When NiAs-type TiS ((0001)-plane biaxial strain: +0.75%) is calculated with DFT (r2SCAN), the electronic DOS in a window of about ±0.2 eV centered on the Fermi energy is 0.677 states/eV per atom, the mean magnitude of the group velocity on the Fermi surface is 2.716 10⁵ m/s, the E(ε) − E(0) is 1.326 meV per atom and the average in-plane stress (tensile positive) is 1.640 GPa.
We ran rSCAN on dhcp Al (P6$_{3}$/mmc) and found that its electronic DOS in a window of about ±0.2 eV centered on the Fermi energy is 0.371 states/eV per atom and its mean magnitude of the group velocity on the Fermi surface is 13.57 10⁵ m/s.
We ran TPSS on TiWSi4 (Amm2) (-3.6% biaxial strain in the (001) plane, other dimensions held) and found that its electronic DOS in a window of about ±0.2 eV centered on the Fermi energy is 0.519 states/eV per atom, its E(ε) − E(0) is 49.69 meV per atom and its average in-plane stress (tensile positive) is -17.10 GPa.
When MnP-type NiSi (Pnma) is calculated with PW91, the electronic DOS in a window of about ±0.2 eV centered on the Fermi energy is 0.289 states/eV per atom.
We ran DFT (r2SCAN) on Pd$_{3}$Pt$_{2}$Fe$_{2}$ (I4/mmm) and found that its electronic DOS in a window of about ±0.2 eV centered on the Fermi energy is 1.007 states/eV per atom, its near-E$_{F}$ spin polarization is -52.97 % and its highest spin moment of any atom is 3.140 μ_B.
When Al$_{3}$Cu$_{4}$ (C2/m) ((001)-plane biaxial strain: -1%) is calculated with DFT-LDA, the electronic DOS in a window of about ±0.2 eV centered on the Fermi energy is 0.250 states/eV per atom.
We ran revTPSS on WAl2 (P6222) (on the lattice of WSi2) and found that its electronic DOS in a window of about ±0.2 eV centered on the Fermi energy is 0.595 states/eV per atom.
We ran DFT (PBEsol) on ScAs (Fm-3m) (on the lattice of ScSb) and found that its electronic DOS in a window of about ±0.2 eV centered on the Fermi energy is 0.139 states/eV per atom.
When Ti3Mo2Cu5 (P3m1) (at 5 GPa) is calculated with DFT (r2SCAN), the electronic DOS in a window of about ±0.2 eV centered on the Fermi energy is 0.894 states/eV per atom.
We ran DFT-LDA on ZnAl (R-3m) (+3% biaxial strain in the (0001) plane) and found that its electronic DOS in a window of about ±0.2 eV centered on the Fermi energy is 0.286 states/eV per atom and its mean magnitude of the group velocity on the Fermi surface is 14.41 10⁵ m/s.
When MoHfS$_{2}$Te$_{2}$ (P3m1) ((0001)-plane biaxial strain: +0.8%) is calculated with rev-vdW-DF2, the electronic DOS in a window of about ±0.2 eV centered on the Fermi energy is 0.392 states/eV per atom, the E(ε) − E(0) is 1.031 meV per atom and the average in-plane stress (tensile positive) is 0.950 GPa.
We ran r2SCAN+rVV10 on WN (C2/m) and found that its electronic DOS in a window of about ±0.2 eV centered on the Fermi energy is 0.183 states/eV per atom and its mean magnitude of the group velocity on the Fermi surface is 6.498 10⁵ m/s.
When CuRh$_{2}$ (I4/mcm) ((100)-plane biaxial strain: +0.5%) is calculated with WC, the electronic DOS in a window of about ±0.2 eV centered on the Fermi energy is 1.528 states/eV per atom, the near-E$_{F}$ spin polarization is -5.38 % and the highest spin moment of any atom is 0.734 μ_B.
We ran rSCAN on Sn$_{2}$Ag$_{3}$Pd$_{3}$ (Pmm2) ((100)-plane biaxial strain: -2.4%) and found that its electronic DOS in a window of about ±0.2 eV centered on the Fermi energy is 0.361 states/eV per atom and its average in-plane stress (tensile positive) is -4.728 GPa.
When MgLiBi (P4/nmm) is calculated with DFT (PBEsol), the electronic DOS in a window of about ±0.2 eV centered on the Fermi energy is 0.215 states/eV per atom.
When Bi$_{2}$Cd$_{3}$ (Pn$\bar{3}$m) is calculated with DFT (PBEsol) (remark: doubtful), the electronic DOS in a window of about ±0.2 eV centered on the Fermi energy is 0.402 states/eV per atom.
When IrSi$_{2}$ (Fm$\bar{3}$m) (+2.4% uniaxial deformation along [001], cell otherwise fixed) is calculated with DFT (PBEsol), the electronic DOS in a window of about ±0.2 eV centered on the Fermi energy is 0.355 states/eV per atom, the mean magnitude of the group velocity on the Fermi surface is 7.857 10⁵ m/s, the E(ε) − E(0) is 5.166 meV per atom and the longitudinal stress in uniaxial tension (+) or compression (−) is 4.703 GPa.
When InCu (Pm$\bar{3}$m) is calculated with WC, the electronic DOS in a window of about ±0.2 eV centered on the Fermi energy is 0.411 states/eV per atom and the mean magnitude of the group velocity on the Fermi surface is 10.90 10⁵ m/s.
We ran optB88-vdW on LaB$_{6}$ (Pm$\bar{3}$m) (-0.75% uniaxial deformation along [001]) and found that its electronic DOS in a window of about ±0.2 eV centered on the Fermi energy is 0.121 states/eV per atom, its E(ε) − E(0) is 0.832 meV per atom and its longitudinal stress in uniaxial tension (+) or compression (−) is -3.495 GPa.
We ran DFT (PBEsol) on NbMoSe$_{4}$ (P$\bar{6}$m2) and found that its electronic DOS in a window of about ±0.2 eV centered on the Fermi energy is 0.467 states/eV per atom.
When NiIr$_{2}$HfSi$_{4}$ (Pm) ((010)-plane biaxial strain: +0.8%) is calculated with MS2, the electronic DOS in a window of about ±0.2 eV centered on the Fermi energy is 0.511 states/eV per atom.
When fcc Fe is calculated with DFT (PBEsol) (remark: not the ground state), the electronic DOS in a window of about ±0.2 eV centered on the Fermi energy is 1.627 states/eV per atom, the mean magnitude of the group velocity on the Fermi surface is 3.753 10⁵ m/s and the highest spin moment of any atom is 0.000 μ_B. In experiments on Fe (Fm-3m), the ordered moment is 0.7 μB (γ (fcc), for Fe, approximate, metastable γ-Fe at low temperature).
When CaMn2As2 (P-3m1) (-1% biaxial strain in the (0001) plane) is calculated with DFT (PBEsol) (remark: doubtful), the electronic DOS in a window of about ±0.2 eV centered on the Fermi energy is 0.338 states/eV per atom.
We ran r2SCAN+rVV10 on CoIrSi$_{2}$ (Pmn2$_{1}$) (same cell size and shape as IrPtSi$_{2}$) and found that its electronic DOS in a window of about ±0.2 eV centered on the Fermi energy is 0.758 states/eV per atom.